Computed values

| Formula | Space group | expt. | Theory | Remark | Energy of formation [eV per atom] |
|---|---|---|---|---|---|
| TiWGa6 | C2/m | - | SevenNet-l3i5 (machine-learned potential) | doubtful: it relaxed to a cell whose proportions differ from the given one's by over 8% | -0.14 |
| KBaZrNbO6 | F-43m | - | DFT-LDA | doubtful: it includes the strain energy of another functional's geometry | -3.29 |
| Ga5AlN6 | Cm | - | DFT-LDA | doubtful: it includes the strain energy of another functional's geometry | -0.87 |
| ZrGe4SiN8 | C2/m | - | PET-OMat-S (machine-learned potential) | - | -0.29 |
| ordered Sn0.125Si0.875C | R3m | - | PET-OMAD-S (machine-learned potential) | - | -0.07 |
| CsTlCrO3 | Cmcm | - | PBE+U | - | -1.67 |
| La3Ni2Ga9 | Immm | - | DFT (PBE) | - | -0.56 |
| PdNiGeSi | Pmn2_1 | - | revTPSS | doubtful: it includes the strain energy of another functional's geometry | -0.47 |
| Mn6ZnGaC2 | P4/mmm | - | DFT (PBEsol) | - | -0.12 |
| Cs2TaNbO6 | Fm-3m | - | DFT (PBE) | - | -2.30 |
| MgCu2O3 | Cmc2_1 | - | DFT (PBEsol) | - | -1.16 |
| NiIn3 | Immm | - | r2SCAN+rVV10 | doubtful: it includes the strain energy of another functional's geometry | -0.08 |
| WP2 | Pa-3 | - | r2SCAN meta-GGA | - | 0.39 |
| B2NP | P3m1 | - | PET-OMat-S (machine-learned potential) | - | -0.28 |
| Ni2Ag3Cu2Ga | Pmmm | - | DFT (PBE) | - | 0.05 |
| WMoPtSi3 | Amm2 | - | TPSS | doubtful: it includes the strain energy of another functional's geometry | -0.15 |
| CsCu4As3 | P4/mmm | - | DFT-LDA | doubtful: it includes the strain energy of another functional's geometry | -0.08 |
| In4B2P3Sb2As | Cm | - | vdW-DF-cx | - | 0.06 |
| KCNS | Pbcm | formation enthalpy -200.2 kJ/mol, or -0.5187 eV/atom (298 K) | r2SCAN meta-GGA | - | -0.58 |
| Mg2Zn2Se3Te | Cm | - | PET-MAD-S 1.6 (machine-learned potential) | - | -1.06 |
| MgLi2 | Fd-3m | - | r2SCAN meta-GGA | - | 0.00 |
| rock-salt VC | Fm-3m | formation enthalpy -100.83 kJ/mol (298 K) | DFT (PBEsol) | - | -0.49 |
| PtCoSTe | R3m | - | PET-OMat-S (machine-learned potential) | doubtful: it includes the strain energy of another functional's geometry | -0.10 |
| ThCu2Sn2 | P4/nmm | - | DFT (PBEsol) | - | -0.39 |
| SrZrPt2Bi2 | R3m | - | RPBE | doubtful: it includes the strain energy of another functional's geometry | -0.72 |
| InBNSb | R3m | - | DFT (PBEsol) | - | 0.08 |
| Ba4RuCrO8 | P4/mmm | - | PBE+U | - | -2.60 |
| SnReS3Se | P3m1 | - | PBE+D3(BJ) | - | -0.21 |
| HfZrO4 | Pc | - | SevenNet-l3i5 (machine-learned potential) | - | -3.45 |
| TaMoS3Te | P3m1 | - | PBE+D3(BJ) | - | -0.80 |
| ordered NiGe0.25Si0.75 | R3 | - | PW91 | doubtful: it includes the strain energy of another functional's geometry | -0.28 |
| Ti2ZrN3 | P2/m | - | LAK | doubtful: it includes the strain energy of another functional's geometry | -1.76 |